Simulation summary

AlNaS₂ (I4̄2d, tetragonal) by HSEsol -> E_form -1.35 eV/atom
IrNiY₂ (Pmc2₁, orthorhombic), ISPIN = 1 by r2SCAN -> calculated energy band gap 0.00 eV
PaInCs₂O₅ (Imma, orthorhombic) by r2SCAN -> V/N 19.0 Å^3/atom
mu-Fe₇W₆ by PBE -> mass per unit volume 14.65 g/cc, energy above the convex hull of competing phases -3 meV atom⁻¹, E_coh 6.55 eV/atom, electronic density of states at the Fermi level N(EF) 0.94 per eV per atom